Computed values

Task: estimate the r2SCAN result for orthorhombic SrCaGaAl (Amm2).
Answer: maximum ρλ over the transport axes 31.8 ×10⁻¹⁶ Ω m²

Q: What does r2SCAN give for AgCrPuO6 (P-31c)?
A: The cell volume per atom is 12.5 A^3/atom.